First-principles data

We ran DFT (r2SCAN) on boron at the Σ3 (111) coherent twin boundary with a [1-10] tilt axis in fcc copper (GB solute coverage = 1.51 atoms nm⁻²) (remark: this method missed its lab check; the solute's site lies off the boundary plane) and found that its segregation energy at the most stable site, relative to the most stable site in bulk Cu (negative = bound) is 0.01 eV.
When an O atom (bonded to 2 In and 1 Zn; to 3 In and 1 Zn without the defect; 3.61 Å from the defect) at interstitial H (charge +1; as a hydroxyl; nearest metals In at 2.6 Å, In at 2.7 Å, Zn at 2.9 Å, In at 2.9 Å and In at 3.1 Å) in amorphous In-Ga-Zn-O (In:Ga:Zn = 3:1:1) is calculated with LAK on r²SCAN geometries (remark: such values missed their lab check; a learned potential made the glass), the electric quadrupole coupling constant C_Q of the O-17 nucleus is 2.38 MHz.